{"compound": "Nb2Ru6B", "space_group": "Fm-3m", "system": "(111) facet", "method": "r²SCAN", "surface energy [J/m2]": 2.9}
{"compound": "Rb2SnAs2", "space_group": "Ibam", "system": "(100) surface", "method": "r2SCAN+rVV10", "surface energy [J/m2]": 0.3}
{"compound": "PrBi3Se6", "space_group": "P21/m", "system": "(10-1) facet", "method": "r2SCAN+rVV10", "surface energy [J/m2]": 0.4}
{"compound": "Bi2AsSe", "space_group": "R-3m", "system": "(01-18) surface", "method": "r2SCAN+rVV10", "remark": "perhaps lowered by a distortion", "surface energy [J/m2]": 0.3}
{"compound": "V2B", "space_group": "I4/mcm", "system": "(211) surface", "method": "r²SCAN", "surface energy [J/m2]": 3.5}
{"compound": "Cu2CoSnS4", "space_group": "I-42m", "system": "(111) surface", "method": "r²SCAN", "remark": "may be polar", "surface energy [J/m2]": 0.6}
{"compound": "MgPd3Sn", "space_group": "C2/c", "system": "(110) surface", "method": "r²SCAN", "surface energy [J/m2]": 1.2}
{"compound": "C40 TaSi2", "system": "(11-21) facet", "method": "r²SCAN", "surface energy [J/m2]": 2.1}
{"compound": "Ti8Al4CN3", "space_group": "P-3m1", "system": "(0001) surface", "method": "r²SCAN", "surface energy [J/m2]": 2.3}
{"compound": "Pr2Ir3Al9", "space_group": "Cmcm", "system": "(110) facet", "method": "r²SCAN", "surface energy [J/m2]": 1.7}
{"compound": "La2NiRhO6", "space_group": "P21/c", "system": "(11-3) surface", "method": "r²SCAN", "surface energy [J/m2]": 1.4}
{"compound": "ordered PbTe0.5Se0.5", "space_group": "R-3m", "system": "(10-14) facet", "method": "r2SCAN+rVV10", "surface energy [J/m2]": 0.4}
{"compound": "Mg4SiS6", "space_group": "Cc", "system": "(100) surface", "method": "r²SCAN", "surface energy [J/m2]": 0.5}
{"compound": "InAlO3", "space_group": "P63/mmc", "system": "(10-10) surface", "method": "r2SCAN+rVV10", "surface energy [J/m2]": 1.4}
{"compound": "SrZnGa", "space_group": "P63/mmc", "system": "(10-12) facet", "method": "r²SCAN", "surface energy [J/m2]": 0.7}
{"compound": "Mo5Mn", "space_group": "P4/mmm", "system": "(112) facet", "method": "r²SCAN", "surface energy [J/m2]": 3.0}